Computed values

| crystal | case | method | remark | result |
|---|---|---|---|---|
| SiHN(C(CH3)(NCH3))(CH3)* → SiN(C(CH3)(NCH3))(CH3)* + H* on the Ni/Si-terminated NiSi(111) surface | - | harmonic transition-state theory on rev-vdW-DF2 | this method missed its lab check on barriers; the surface itself rearranges | common logarithm of the rate constant of the back reaction in s⁻¹ per site, at 300 °C and unit coverages 5.7 |
| reaction SiCl* → Cl* + Si* on Sc/Si-terminated ScSi(010) (axes c < a < b) | - | harmonic transition-state theory on optB88-vdW//rev-vdW-DF2 | the same calculation in rev-vdW-DF2 missed its lab check on barriers; the program warned about an electronic state | common logarithm of the rate constant of the back reaction in s⁻¹ per site, at 300 °C and unit coverages 2.0 |
| TiF2* + H* → TiF* + HF* on the Si-terminated C49-TiSi2(021) surface (lattice parameters a < c < b) | - | harmonic transition-state theory on optB88-vdW//rev-vdW-DF2 | the same calculation in rev-vdW-DF2 missed its lab check on barriers; the saddle is only one stage's, and another may be higher; DFT didn't follow the whole path | common logarithm of the rate constant of the back reaction in s⁻¹ per site, at 300 °C and unit coverages 10.5 |
| the reaction TiI* + H* → Ti* + HI* on Al-terminated Al3Ti(110) | - | harmonic transition-state theory on r2SCAN+rVV10//rev-vdW-DF2 | the same calculation in rev-vdW-DF2 missed its lab check on barriers | common logarithm of the rate constant of the back reaction in s⁻¹ per site, at 300 °C and unit coverages 12.6 |
| reaction Ti(C2H5)Br3* → TiBr3* + C2H5* on Al-terminated γ-TiAl(110) | - | harmonic transition-state theory on r2SCAN+rVV10//rev-vdW-DF2 | the same calculation in rev-vdW-DF2 missed its lab check on barriers; the energy of spin polarization is rev-vdW-DF2's; the slab's lower magnetic state isn't used | common logarithm of the rate constant of the back reaction in s⁻¹ per site, at 300 °C and unit coverages 9.2 |
| the reaction SiBr* + H* → HBr* + Si* on Si-terminated tetragonal MoSi2(112) | - | harmonic transition-state theory on optB88-vdW//rev-vdW-DF2 | the same calculation in rev-vdW-DF2 missed its lab check on barriers | common logarithm of the rate constant of the back reaction in s⁻¹ per site, at 300 °C and unit coverages 11.4 |
| reaction Cu(hfac)(cod)* → Cu(cod)* + hfac* on Cu(111) | cod: 1,5-cyclooctadiene, hfac: hexafluoroacetylacetonate | harmonic transition-state theory on r2SCAN+rVV10//rev-vdW-DF2 | the same calculation in rev-vdW-DF2 missed its lab check on barriers; a lower minimum than the products' lies just after the saddle; no saddle was found on the path | common logarithm of the rate constant of the back reaction in s⁻¹ per site, at 300 °C and unit coverages 9.4 |
| reaction Ru(CH3C(O)CHC(CH2)O)(acac)(CO)2* → Ru(acac)(CO)2* + CH3C(O)CHC(CH2)O* on Ru(0001) precovered with 15.7 Si per nm² | 1.59 nm² cell, acac: acetylacetonate | harmonic transition-state theory on rev-vdW-DF2 | this method missed its lab check on clean surfaces' barriers; the search may have missed a lower arrangement of the layer; the barrier may be far too high, as the top wasn't joined to the reactant; no saddle, as the path falls straight to the products; further bonds break past the saddle | common logarithm of the rate constant of the back reaction in s⁻¹ per site, at 300 °C and unit coverages -9.9 |
| N2* dissociation to 2 N* on Rh(111) pre-covered with 9.9 O atoms/nm² | 1.01 nm² cell | harmonic transition-state theory on optB88-vdW//rev-vdW-DF2 | the same calculation in rev-vdW-DF2 missed its lab check on clean surfaces' barriers; the layer rearranges into a higher form than its reference, and a lower one may exist; the barrier may be too high, as the path starts above the reactants' lowest state; the search may have missed a lower arrangement of the layer | common logarithm of the rate constant of the back reaction in s⁻¹ per site, at 300 °C and unit coverages 1.4 |
| *SiF3N(CH3)2 → *N(CH3)2 + *SiF3 on the Si-terminated (110) facet of Mo3Si | - | harmonic transition-state theory on RPBE//rev-vdW-DF2 | DFT didn't follow the whole path | common logarithm of the rate constant of the back reaction in s⁻¹ per site, at 300 °C and unit coverages 3.4; log10 γ at 300 °C, γ = reaction probability per gas-surface collision -14.8 |
| AlClI3(ads) → AlI3(ads) + Cl(ads) on Al-terminated θ-phase CuAl2(001) | - | harmonic transition-state theory on optB88-vdW//rev-vdW-DF2 | the same calculation in rev-vdW-DF2 missed its lab check on barriers; no saddle was found on the path | common logarithm of the rate constant of the back reaction in s⁻¹ per site, at 300 °C and unit coverages 10.4 |
| surface decomposition of SiH2CH3* to SiHCH3* + H* on the Si termination of TaSi2(10-12) | - | harmonic transition-state theory on RPBE//rev-vdW-DF2 | the surface itself rearranges; further bonds break past the saddle | common logarithm of the rate constant of the back reaction in s⁻¹ per site, at 300 °C and unit coverages 10.2 |
| surface decomposition of NbCl4* to NbCl3* + Cl* on the Si termination of NbSi2(10-12) | - | harmonic transition-state theory on rev-vdW-DF2 | this method missed its lab check on barriers; the surface itself rearranges; the saddle is mainly another motion than the bond's breaking | common logarithm of the rate constant of the back reaction in s⁻¹ per site, at 300 °C and unit coverages 5.3 |
| reaction Ni(NO)* → Ni* + NO* on Si-terminated NiSi2(111) | - | harmonic transition-state theory on RPBE//rev-vdW-DF2 | the surface itself rearranges; a lower minimum than the products' lies just after the saddle | common logarithm of the rate constant of the back reaction in s⁻¹ per site, at 300 °C and unit coverages 7.9 |
| MoF* → Mo* + F* on C-precovered Mo(110) (8.9 C/nm²) | 1.12 nm² cell | harmonic transition-state theory on rev-vdW-DF2 | this method missed its lab check on clean surfaces' barriers; the surface itself rearranges; the layer rearranges into a lower form than its reference; the layer has a lower arrangement that the search missed; the barrier may be too high, as the path starts above the reactants' lowest state; the layer rearranges into a higher form than its reference, and a lower one may exist; may include a further rebuilding of the surface; the barrier may be too low, as DFT didn't follow the whole path | common logarithm of the rate constant of the back reaction in s⁻¹ per site, at 300 °C and unit coverages 2.0 |
| the reaction Mo(NH3)* → Mo* + NH3* on Mo/N-terminated β-Mo2N(001) | - | harmonic transition-state theory on RPBE//rev-vdW-DF2 | the program warned about an electronic state | common logarithm of the rate constant of the back reaction in s⁻¹ per site, at 300 °C and unit coverages 7.2 |
| the reaction Ta(CH3)2* + H* → Ta(CH3)* + CH4* on Al-terminated Al3Ta(110) | - | harmonic transition-state theory on optB88-vdW//rev-vdW-DF2 | the same calculation in rev-vdW-DF2 missed its lab check on barriers | common logarithm of the rate constant of the back reaction in s⁻¹ per site, at 300 °C and unit coverages 3.6 |
| Al(CH3)3Cl(ads) → Al(CH3)2Cl(ads) + CH3(ads) on mixed-terminated (Al/Rh) RhAl(110) | - | harmonic transition-state theory on RPBE//rev-vdW-DF2 | - | common logarithm of the rate constant of the back reaction in s⁻¹ per site, at 300 °C and unit coverages 5.9 |
| *Ru(C2H5)Cl3 → *RuCl3 + *C2H5 on the Al-terminated (100) facet of RuAl | - | harmonic transition-state theory on r2SCAN+rVV10//rev-vdW-DF2 | the same calculation in rev-vdW-DF2 missed its lab check on barriers; a bond is so stretched that an adsorbate may be little more than its pieces | common logarithm of the rate constant of the back reaction in s⁻¹ per site, at 300 °C and unit coverages 3.5 |
| the reaction Al(C2H5)2(EtCp)* → Al(C2H5)2* + (EtCp)* on Al/Ni-terminated NiAl(110) | - | harmonic transition-state theory on RPBE//rev-vdW-DF2 | only an estimate, as no saddle converged | common logarithm of the rate constant of the back reaction in s⁻¹ per site, at 300 °C and unit coverages 4.2; log10 γ at 300 °C, γ = reaction probability per gas-surface collision -15.7 |
| SiClI_ad → SiCl_ad + I_ad on δ-Ni2Si (100) (Ni-terminated, axes b < a < c) | - | harmonic transition-state theory on RPBE//rev-vdW-DF2 | the saddle has no imaginary mode on a rigid slab | common logarithm of the rate constant of the back reaction in s⁻¹ per site, at 300 °C and unit coverages 5.8 |
| loss of one Cl atom from adsorbed WO2Cl to the surface, forming WO2* and Cl*, on Si-terminated WSi2(112) in the tetragonal phase | - | harmonic transition-state theory on r2SCAN+rVV10//rev-vdW-DF2 | the same calculation in rev-vdW-DF2 missed its lab check on barriers; the surface itself rearranges; the saddle has no imaginary mode on a rigid slab | common logarithm of the rate constant of the back reaction in s⁻¹ per site, at 300 °C and unit coverages 7.6 |
| Langmuir–Hinshelwood step Si2H6* + F* → SiH3SiH2* + HF* on the Si termination of RhSi(011) (structure type MnP, lattice constants b < a < c) | - | harmonic transition-state theory on RPBE//rev-vdW-DF2 | an adsorbate has partly split; the barrier may be far too high, as the path may not begin at the reactant's lowest pose; probably too high; only an estimate, as no saddle converged | common logarithm of the rate constant of the back reaction in s⁻¹ per site, at 300 °C and unit coverages 10.0 |
| formation of SiCl3* and Me-amd* from SiCl3N(C(CH3)(NCH3))(CH3)* on the Si-terminated (011) facet of IrSi (indexed with b < a < c) | Me-amd: N,N'-dimethylacetamidinate | harmonic transition-state theory on rev-vdW-DF2 | this method missed its lab check on barriers; only an estimate, as no saddle converged | common logarithm of the rate constant of the back reaction in s⁻¹ per site, at 300 °C and unit coverages -6.5; log10 γ at 300 °C, γ = reaction probability per gas-surface collision -0.5 |